DFT results

Calculations on CoCuCrS4 (space group P222) with HSE06 (remark: doubtful: it includes the strain energy of another functional's geometry) yield an energy of mixing from Cu2CrS4 and Co2CrS4 in the P-42m structure of -21.75 meV/atom.